Task: estimate the PBEsol+D3(BJ) result for a two-dimensional structure of Bi$_2$SeS$_2$ [Pm] (1 layer).
Answer: electron effective mass 0.14 m_0

Q: What does DFT-PBEsol give for In$_2$GaAl$_2$P$_2$As$_3$ [Pm]?
A: The electron effective mass is 0.07 m_0.

Q: What does DFT (LDA) give for Y$_2$ScAlO$_6$ [R$\bar{3}$]?
A: The electron effective mass is 0.82 m_0.

Task: estimate the PBE+D3(BJ) result for a two-dimensional structure of Sn$_2$S$_3$Se [Cm] (3 layers) (remark: doubtful).
Answer: electron effective mass 0.40 m_0

Task: estimate the r²SCAN+D3(BJ) result for a two-dimensional structure of 24H-CdI$_2$ (1 layer).
Answer: electron effective mass 0.47 m_0

Task: estimate the PBE+D3(BJ) result for ZnIn$_2$Te$_2$Se$_2$ [Fmm2] (remark: doubtful).
Answer: electron effective mass 0.08 m_0

Task: estimate the DFT (LDA) result for Cs$_2$LiGaH$_5$F [Cm].
Answer: electron effective mass 0.42 m_0

Q: What does PBE+D3(BJ) give for WMoTeSSe$_2$ [Pm] (remark: doubtful)?
A: The electron effective mass is 0.63 m_0.

Task: estimate the DFT-PBE result for Sc$_3$In$_2$N$_5$ [Immm].
Answer: electron effective mass 0.47 m_0

Q: What does PBE+D3(BJ) give for a sheet of beta-GaS [P63/mmc] (2 layers)?
A: The electron effective mass is 0.52 m_0.

Task: estimate the DFT-PBE result for Mg3Zn2O5 [C2/m].
Answer: electron effective mass 0.28 m_0

Q: What does DFT-PBEsol give for MgCd2Zn2Te5 [Imm2]?
A: The electron effective mass is 0.09 m_0.